Simulation summary

triclinic Y3Os2O10 (P-1)
functional: DFT-r2SCAN
E_form: -2.51 eV per atom

tetragonal VWRhIr (I-4m2)
functional: DFT-r2SCAN
bare intraband plasma frequency ħω_p: 6.85 eV
smallest principal value of unscreened ħω_p: 5.91 eV
total solar absorptance of an opaque surface: 36 %
T_vis of a 10 nm film: 10 %
width of the photon-energy range with hyperbolic dispersion: 0.00 eV
interband ε_2 averaged over 800–2500 nm: 22

monoclinic La6BiSb3Te2 (C2/m)
functional: r2SCAN+rVV10
barycentre of the filled part of the Bi 6p band referenced to the Fermi energy: -2.16 eV
number of electrons in occupied 5s states per Sb atom: 1.5
barycentre of the filled part of the Sb 5s band referenced to the Fermi energy: -9.19 eV
number of electrons in occupied 5p states per Sb atom: 3.7
barycentre of the filled part of the Sb 5p band referenced to the Fermi energy: -2.37 eV
number of electrons in occupied 5s states per Te atom: 1.6

monoclinic tritin tetraoxide (Sn3O4) (P21/c)
functional: r2SCAN+rVV10
m_e*: 0.57 m₀

trigonal PbLaInCl6 (P-31c)
functional: r2SCAN+rVV10
conduction-band effective mass along c: 35 m₀

monoclinic La3Ag4Sn2 (C2/m)
functional: DFT-r2SCAN
Drude plasma energy ħΩ_p: 2.23 eV
RMS Fermi velocity: 4.27 ×10⁵ m/s
ρ_0 × λ: 45.2 ×10⁻¹⁶ Ω m²
minimum plasma energy ħω_p: 1.37 eV
Drude plasma energy (maximum over directions): 2.80 eV
best-axis ρλ: 30.1 ×10⁻¹⁶ Ω m²

Zn2P2O7 (P-1)
functional: DFT-r2SCAN
bulk modulus B: 92 GPa

orthorhombic Ca5ScZn6 (Cmmm)
functional: DFT-r2SCAN
theoretical band gap E_g: 0.00 eV

PaInGe2 (P4/mmm)
functional: DFT-r2SCAN
total DOS at the Fermi energy calculated with SOC: 0.79 per eV per atom

orthorhombic SrCu2OSe (Cmcm)
functional: DFT-r2SCAN
average Bader volume per Sr atom: 17.1 Å^3
average Bader volume per Cu atom: 13.0 Å^3
average Bader volume per O atom: 14.2 Å^3
average Bader volume per Se atom: 22.7 Å^3

trigonal LaMg2CrH8 (P-3m1)
functional: DFT-r2SCAN
energy above hull (E_hull): 25 meV/atom
cohesive energy of the solid: 2.80 eV per atom
mass per unit volume: 3.59 g/cc

In2Te2Se (I41md)
functional: r2SCAN+rVV10
hole eff. mass (ab plane): 0.36 m₀
hole effective mass along the c axis: 3.1 m₀

triclinic BaAg2VSeS3 (P1)
functional: DFT-r2SCAN
elastic stiffness constant C24: 3.1 GPa
elastic stiffness constant C25: -4.0 GPa
elastic stiffness constant C26: -2.1 GPa
elastic stiffness constant C34: 5.7 GPa
elastic stiffness constant C35: -4.0 GPa
elastic stiffness constant C36: -1.5 GPa

Tl3Sn2TaS6 (C2/m)
functional: r2SCAN+rVV10
theoretical band gap E_g: 0.62 eV

Na2S4O6·2H2O (C2)
functional: DFT-r2SCAN
band-gap shift per unit pressure: -168 meV/GPa
theoretical band gap volume deformation potential: 2.75 eV
theoretical direct band gap deformation potential ∂E_g,dir/∂ln V: 2.74 eV
K: 16.4 GPa

tetragonal CaIrPdSn2 (P4/nmm)
functional: DFT-r2SCAN
density of electronic states at ε_F: 0.50 per eV per atom